DFT results

Ge2PtS2Te2 (space group C2/m, monoclinic), two-dimensional (2D) nanosheet, 3-layer-thick film; r²SCAN+D3(BJ); E_vac − E_VBM: 5.71 eV
(10-11) Cs2Sb2Al2O7 surface (space group P-3m1, trigonal), t_film = 8.7 Å; LDA; E_vac − E_VBM: 4.86 eV
SrAuBi (space group F-43m), (110) surface, 5.0 Å film; r²SCAN; E_vac − E_VBM: 3.01 eV
(11-20) CsMgTlCl6 surface (space group P312, trigonal), t_film = 6.6 Å; r²SCAN; E_vac − E_VBM: 7.44 eV
Pb2CdS3 (space group Imm2), (100) surface, 8.4 Å film; r²SCAN+rVV10; E_vac − E_VBM: 5.00 eV
NiPSe3 (space group R-3, rhombohedral), two-dimensional (2D) nanosheet, 1 monolayer; HSE06+D3 (remark: not the ground state); E_vac − E_VBM: 5.79 eV
CaPdSeO6 (space group P312), (11-20) surface, 10.0 Å film; PBEsol; E_vac − E_VBM: 6.26 eV
FrK2As (space group Fm-3m), (110) surface, 8.8 Å film; mBEEF; E_vac − E_VBM: 2.56 eV
(001) YScInN3 surface (space group P4/nmm, tetragonal), t_film = 13.9 Å; HSE06; E_vac − E_VBM: 3.66 eV
(10-10) Na6OTe2 surface (space group P-3m1, trigonal), t_film = 11.8 Å; r²SCAN; E_vac − E_VBM: 4.67 eV
ordered SnMoS2.5Se1.5 (space group Cm, monoclinic), two-dimensional (2D) nanosheet, 1 monolayer; LDA (remark: doubtful); E_vac − E_VBM: 5.65 eV
(11-20) HgZn2Se2Te surface (space group P3m1, trigonal), t_film = 8.4 Å; r²SCAN+rVV10; E_vac − E_VBM: 5.69 eV